First-principles data

KAg3ZrSe4 (potassium silver zirconium selenide) (P-43m) | PBEsol | hole mass (harmonic mean over directions) 0.642 m_e | shear modulus (Hill average) 3.26 GPa | Young's modulus (Hill average) 9.49 GPa | elastic constant C11 53.88 GPa | elastic constant C12 25.60 GPa | elastic constant C44 0.39 GPa
HgSe (mercury selenide) (Pnma), Hg_i×, Hg-rich limit, 32-atom supercell | LDA (remark: doubtful: it includes the strain energy of another functional's geometry) | defect formation energy 0.82 eV
LiNi2IO6 (R3), neutral Ni-on-I antisite, 40-atom cell, from the pure elements | r2SCAN+rVV10 (remark: doubtful: it includes the strain energy of another functional's geometry) | defect formation energy 0.95 eV
Pt2PdSi4 (R-3m) | HSE06 | density of states within about 0.4 eV of the Fermi level 0.250 states/eV per atom